Q: What does DFT-HSE06 give for PtV<sub>2</sub>Se<sub>6</sub> in C2/m?
A: The calculated electronic band gap is 0.00 eV.

Q: What does r2SCAN+rVV10 give for SnSiO<sub>3</sub> in R-3?
A: The electron band mass is 0.90 m₀.